* amorphous InGaZnO4 of low density (4.75 g/cm³), Ga atom (bonded to 4 O; 3.88 Å from the defect) at an O vacancy (charge +2; the missing O was bonded to 1 Ga and 2 Zn; nearest metals Ga at 2.5 Å, Zn at 2.8 Å, Zn at 2.9 Å, In at 3.0 Å and Ga at 3.7 Å): r2SCAN (remark: not checked against measurements; a learned potential made the glass; without the cell's charged background, about 0.2 eV higher per unit of positive charge; with the core hole its sign may differ) initial-state contribution to the Ga 1s binding energy shift from the average over Ga atoms in the defect-free film -0.29 eV, Ga 1s binding energy shift without final-state effects, relative to the same atom in the absence of the defect 0.25 eV